HSE06 on r2SCAN geometries gives an O atom (bonded to 2 In, 1 Ga and 1 Zn at 1.86 to 2.27 Å) in amorphous InGaZnO<sub>4</sub> (quenched, defect-free, sample ID 1) (remark: such values missed their lab check; a learned potential made the glass) a ¹⁷O QCC (C_Q) of 1.81 MHz.